CCSD(T)//ωB97X-D3(BJ) gives the gas-phase dissociative electron attachment e⁻ + Zn(NMe2) → Zn + NMe2⁻ (remark: not checked against measurements) a thermochemical threshold energy at 0 K of 0.01 eV.

r2SCAN-D4//ωB97X-D3(BJ) gives e + TiCl4 → Cl + TiCl3+ + 2e (dissociative ionization, gas phase) (remark: not checked against measurements) a thermochemical threshold energy at 0 K of 12.82 eV.

ωB97M-V//ωB97X-D3(BJ) gives the gas-phase dissociative ionization e⁻ + ZrH(NHMe)3 → Zr(NHMe)3 + H⁺ + 2 e⁻ (remark: not checked against measurements) a thermochemical threshold energy at 0 K of 16.68 eV.

r2SCAN-D4//ωB97X-D3(BJ) predicts that the gas-phase dissociative electron attachment e⁻ + GeHEt2 → GeEt2⁻ + H (remark: not checked against measurements) has a thermochemical threshold energy at 0 K of 1.66 eV.

B2GP-PLYP-D3(BJ)//ωB97X-D3(BJ) predicts that the gas-phase dissociative ionization e⁻ + Nb(OEt)5 → Nb(OEt)4 + OEt⁺ (rearranged) + 2 e⁻ (remark: not checked against measurements) has a thermochemical threshold energy at 0 K of 10.33 eV.

B2GP-PLYP-D3(BJ)//ωB97X-D3(BJ) gives the gas-phase dissociative electron attachment e⁻ + SnH2(OMe)2 → SnH(OMe)2 + H⁻ (remark: not checked against measurements) a thermochemical threshold energy at 0 K of 2.48 eV.

r2SCAN-D4//ωB97X-D3(BJ) predicts that electron-impact cracking of Cr(CO)4 gas to Cr(CO)3⁺ + CO + 2e⁻ has a thermochemical threshold energy at 0 K of 8.61 eV.

r2SCAN-D4//ωB97X-D3(BJ) gives the gas-phase DEA pathway of Sn(SH)3 with Sn(SH)2⁻ as the ionic fragment and SH as the neutral fragment (remark: not checked against measurements) a thermochemical threshold energy at 0 K of 0.14 eV.

r2SCAN-D4//ωB97X-D3(BJ) predicts that the gas-phase dissociative electron attachment e⁻ + Sb(NMe2)2 → Sb(NMe2)⁻ + NMe2 (remark: not checked against measurements) has a thermochemical threshold energy at 0 K of 0.90 eV.

PBE0-D3(BJ)//ωB97X-D3(BJ) gives the gas-phase dissociative electron attachment e⁻ + Se(NEtMe)(OH) → Se(OH)⁻ + NEtMe (remark: not checked against measurements) a thermochemical threshold energy at 0 K of 0.49 eV.

r2SCAN-D4//ωB97X-D3(BJ) predicts that the gas-phase ion-pair formation e⁻ + AlH2Br → AlHBr⁺ + H⁻ + e⁻ (remark: not checked against measurements) has a thermochemical threshold energy at 0 K of 10.13 eV.

B2GP-PLYP-D3(BJ)//ωB97X-D3(BJ) predicts that the gas-phase dissociative electron attachment e⁻ + Rh(acac)2 → Rh(acac) + acac⁻ (acac: acetylacetonato) (remark: not checked against measurements; a ground state's spin is unsure) has a thermochemical threshold energy at 0 K of 1.38 eV.

ωB97M-V//ωB97X-D3(BJ) predicts that the electron-attachment-induced cleavage of vapor-phase NbFCl2 into neutral NbFCl and the atomic chlorine anion (remark: not checked against measurements) has a thermochemical threshold energy at 0 K of 0.85 eV.

CCSD(T)//ωB97X-D3(BJ) predicts that e + MoOClBr → O + MoClBr+ + 2e (dissociative ionization, gas phase) (remark: not checked against measurements; some of this molecule's thresholds have a large triples correction) has a thermochemical threshold energy at 0 K of 15.30 eV.

PBE0-D3(BJ)//ωB97X-D3(BJ) gives the gas-phase dissociative ionization e⁻ + GeH2(OMe) → GeH2 + OCH3⁺ (rearranged) + 2 e⁻ (remark: not checked against measurements) a thermochemical threshold energy at 0 K of 9.94 eV.

ωB97M-V//ωB97X-D3(BJ) gives the gas-phase dissociative electron attachment e⁻ + SiMeI2 → SiMeI⁻ + I (remark: not checked against measurements) a thermochemical threshold energy at 0 K of 0.65 eV.

r2SCAN-D4//ωB97X-D3(BJ) gives the gas-phase dissociative electron attachment e⁻ + Pd(acac) → Pd⁻ + acac (acac: acetylacetonato) (remark: not checked against measurements) a thermochemical threshold energy at 0 K of 2.25 eV.

PBE0-D3(BJ)//ωB97X-D3(BJ) gives electron-attachment-induced dissociation of gaseous SiH2(py) into SiH(py) and a free H⁻ ion (py: pyridine) (remark: not checked against measurements) a thermochemical threshold energy at 0 K of 2.28 eV.

B2GP-PLYP-D3(BJ)//ωB97X-D3(BJ) gives the gas-phase dissociative electron attachment e⁻ + ZnMeEt → ZnMe⁻ + C2H5 (remark: not checked against measurements) a thermochemical threshold energy at 0 K of 2.05 eV.

ωB97M-V//ωB97X-D3(BJ) gives the gas-phase dissociative electron attachment e⁻ + GaMe3 → GaMe2⁻ + CH3 (remark: not checked against measurements) a thermochemical threshold energy at 0 K of 2.25 eV.

r2SCAN-D4//ωB97X-D3(BJ) gives the electron-induced dipolar dissociation of gaseous HfH4 into H⁻ and HfH3⁺ (remark: not checked against measurements) a thermochemical threshold energy at 0 K of 10.04 eV.

ωB97M-V//ωB97X-D3(BJ) gives the electron-attachment-induced cleavage of vapor-phase NbOBr2 into neutral NbBr2 and the atomic oxygen anion (remark: not checked against measurements) a thermochemical threshold energy at 0 K of 5.77 eV.

PBE0-D3(BJ)//ωB97X-D3(BJ) gives the gas-phase dissociative ionization e⁻ + i-C3F7I → CF3CICF3 + F⁺ + 2 e⁻ (parent molecule: heptafluoro-2-iodopropane) a thermochemical threshold energy at 0 K of 21.68 eV.

B2GP-PLYP-D3(BJ)//ωB97X-D3(BJ) predicts that the gas-phase dissociative electron attachment e⁻ + HfCpF3 → HfCpF2⁻ + F (remark: not checked against measurements) has a thermochemical threshold energy at 0 K of 6.19 eV.

B2GP-PLYP-D3(BJ)//ωB97X-D3(BJ) predicts that gas-phase negative ion formation via e⁻ + GeClBr → GeCl⁻ + Br (remark: not checked against measurements) has a thermochemical threshold energy at 0 K of 2.23 eV.

ωB97M-V//ωB97X-D3(BJ) predicts that the electron-induced dipolar dissociation of gaseous SF3 into F⁻ and SF2⁺ (remark: not checked against measurements) has a thermochemical threshold energy at 0 K of 9.10 eV.

PBE0-D3(BJ)//ωB97X-D3(BJ) gives gas-phase negative ion formation via e⁻ + CHClI → CHI⁻ + Cl (remark: not checked against measurements) a thermochemical threshold energy at 0 K of 2.14 eV.

r2SCAN-D4//ωB97X-D3(BJ) gives gas-phase negative ion formation via e⁻ + IrHCl3 → IrCl3⁻ + H (remark: not checked against measurements; a ground state's spin is unsure) a thermochemical threshold energy at 0 K of -0.44 eV.

r2SCAN-D4//ωB97X-D3(BJ) predicts that the gas-phase dissociative ionization e⁻ + Al(iPr)Cl → AlCl⁺ + iPr + 2 e⁻ (remark: not checked against measurements) has a thermochemical threshold energy at 0 K of 10.11 eV.

PBE0-D3(BJ)//ωB97X-D3(BJ) predicts that the electron-attachment-induced cleavage of vapor-phase MoOS2 into neutral MoOS and the atomic sulfur anion (remark: not checked against measurements) has a thermochemical threshold energy at 0 K of 2.04 eV.

r2SCAN-D4//ωB97X-D3(BJ) gives dissociative electron ionisation of an isolated ZrOF2 molecule giving neutral ZrOF, F⁺ and 2 outgoing electrons (remark: not checked against measurements) a thermochemical threshold energy at 0 K of 23.98 eV.

r2SCAN-D4//ωB97X-D3(BJ) gives the gas-phase ion-pair formation e⁻ + Hf(MeCp)2Me(OMe) → Hf(MeCp)Me(OMe)⁺ + MeCp⁻ + e⁻ (remark: not checked against measurements) a thermochemical threshold energy at 0 K of 8.09 eV.